When Si-H oxidation in Si(SiH₃)(OH)₂-H by H₂O₂ with HF in water (Si cluster model) (3 further explicit waters, etchant at 1 mol/L, its parts already together, multistep oxidation) is calculated with DLPNO-CCSD(T)/CBS//B3LYP-D4 plus ωB97M-V/SMD solvation (remark: this method missed its lab check), the Gibbs energy barrier at 25 °C (largest rise from the reactants or any minimum reached first) is 109.2 kJ/mol and the log10 of the Eyring rate per bond in s⁻¹ (25 °C, 1 mol/L of preassociated etchant) is -6.3.
We ran PBEsol on HSE06 geometries on Tc on Hf's site in monoclinic HfO2 (space group P21/c) (charge +1, spin 1, about C1 symmetry, nucleus: Tc with 7 O at 1.93 to 2.15 Å, part of the defect and with the most spin) (remark: transition-metal guests' couplings missed their lab check; the orbital term is left out, and may be large) and found that its isotropic ⁹⁹Tc hyperfine coupling a is -222 MHz and its axial ⁹⁹Tc hyperfine coupling b (A∥ = a + 2b) is 37.0 MHz.
When H at an interstitial site in β-SiC (net spin 1 μB at charge 0 and 0 μB at charge -1, in a metastable form at charge 0) is calculated with DD-r2SCAN (remark: one charge is never the lowest (negative U); such values missed their lab check), the emission width at 0 K (electron capture at charge 0) is 0.45 eV and the emission width at 0 K (hole capture at charge -1) is 0.46 eV.
We ran transition-state theory on HSE06-D3(BJ)//r2SCAN+rVV10 on the reaction O-SiMe2Cl* + NH3 → O-SiMe2(NH2)* + HCl (co-reactant's ligand exchange; following O-H* + SiMe2Cl2 → O-SiMe2Cl* + HCl; the grafted Si is bonded to one O of the surface) on α-cristobalite SiO₂(101) with a single-silanol density of 4.9 nm⁻² (1.63 nm² cell) (remark: r2SCAN+rVV10 missed its lab check on barriers; a higher saddle may lie on the way; the products lie above the transition state) and found that its log10 of the rate constant of crossing the barrier in s⁻¹ (from the adsorbed state, 300 °C) is 3.6 and its log10 of the rate constant of crossing the barrier in s⁻¹ (from the adsorbed state, 400 °C) is 4.7.
When a substitutional Pd impurity at the Ga site in 3C-GaP is calculated with HSE06, the distance from the Pd atom to its nearest neighbour, P (charge +1) is 2.30 Å, the displacement of the Pd atom from the lattice site (charge +1) is 0.23 Å, the distance from the Pd atom to its nearest neighbour, P (charge 0) is 2.33 Å, the displacement of the Pd atom from the lattice site (charge 0) is 0.12 Å, the distance from the Pd atom to its nearest neighbour, P (charge -1) is 2.32 Å and the displacement of the Pd atom from the lattice site (charge -1) is 0.15 Å.
We ran r2SCAN+rVV10 on the etch step *Ga + *OH + HF(g) + NH3(g) → *Ga-F + H2O(g) + NH3(g) (HF turning OH into H2O, with NH3 as the proton's relay) on (OH + H)/GaN(101̄0) (1 OH per top Ga site, 1 H per top N site) (0.99 nm² cell) (remark: the saddle covers only a later part of the step) and found that its Ga-F distance at the transition state (a bond that the reaction forms) is 2.32 Å, its N-H distance at the transition state (a bond that the reaction forms) is 1.14 Å, its O-H distance at the transition state (a bond that the reaction forms) is 2.11 Å, its F-H distance at the transition state (a bond that the reaction breaks) is 1.30 Å, its N-H distance at the transition state (a bond that the reaction breaks) is 1.03 Å and its O-Ga distance at the transition state (a bond that the reaction breaks) is 1.84 Å.
When an In atom (in C4H10In; bonded to 2 C, and to 2 O of the surface) of the adsorbed product of the step O-H* + InEt3 → O-InEt2* + C2H6 on hydroxylated wurtzite ZnO(0001), with 5.6 bridging OH per nm² (coverage 0.92 per nm²) is calculated with r2SCAN on r2SCAN+rVV10 geometries (remark: the slab has an unscreened polarization field; the product may have lower forms), the Bader charge of In (ground state) is 1.41 e, the Bader charge of In (with the core hole, counting its charge) is 1.78 e and the adsorbate's gain of Bader electrons with the core hole (which overstates the charge transfer) is 0.26.
When gaseous GeH2(NH2)2 (name: diaminogermane) is calculated with binary-encounter-Bethe (BEB) theory on G0W0 levels//ωB97X-D3(BJ) (remark: not checked against measurements), the electron-impact ionization rate coefficient (Maxwellian electrons, kT = 2 eV) is 2.7e-16 m³/s, the electron-impact ionization rate coefficient (Maxwellian electrons, kT = 3 eV) is 2.2e-15 m³/s, the electron-impact ionization rate coefficient (Maxwellian electrons, kT = 5 eV) is 1.4e-14 m³/s and the electron-impact ionization rate coefficient (Maxwellian electrons, kT = 10 eV) is 7.1e-14 m³/s.
We ran HSE06 on a substitutional Ba impurity at the Zr site in ZrHfO₄ (space group P1̄, #2) (an ordered alloy, with the pure elements as reservoirs) (remark: a hybrid suits this metal reservoir poorly; not checked against measurements) and found that its formation energy with Fermi level in mid gap is 6.74 eV, its most stable charge with Fermi level in mid gap is -2 e, its formation energy with Fermi level at valence band top (charge +4) is 5.27 eV, its formation energy with Fermi level at valence band top (charge 0) is 8.95 eV and its formation energy with Fermi level at valence band top (charge -2) is 12.19 eV.
We ran r2SCAN ΔSCF on r2SCAN+rVV10 geometries on a surface O atom (bonded to 3 Zr, and to Hf of the adsorbate; 0.8 Å below the adsorbate-free surface's top heavy atom) beside intact adsorbed Hf(NMe2)4 on hydroxylated m-ZrO₂(1̄11) slab with 4.5 bridge-bonded OH per nm² of surface (coverage 0.75 per nm²) (remark: its lab check passed, but had no case like this; a bond of the surface opens) and found that its core-level O 1s binding energy (from the vacuum level of the adsorbate-free surface, calibrated to one measured line) is 534.63 eV, its core-level O 1s binding-energy shift (relative to the substrate's own line) is -0.03 eV, its initial-state part of the O 1s shift (relative to the substrate's own line) is 0.03 eV and its final-state (screening) part of the O 1s shift (relative to the substrate's own line) is -0.06 eV.
When a perovskite cell of 8 BaTiO₃ units with co-substitution of 2 Ba by Na and 2 Ti by Ta (one quasi-random cell, stress-free, space group Cm, pseudocubic axes a ≤ b ≤ c) is calculated with r2SCAN+rVV10 (remark: not checked against measurements; includes local shifts around the defects), the mean polar displacement of Ti along a is 0.083 Å, the mean polar displacement of Ti along b is 0.083 Å and the mean polar displacement of Ti along c is 0.146 Å.
When a single Ti adatom on Ni(111) under 1.5% of biaxial compression is calculated with RPBE (remark: the same calculation in r2SCAN+rVV10 missed its lab check on metal adatoms), the adsorption energy from the free atom (negative if bound) is -4.889 eV.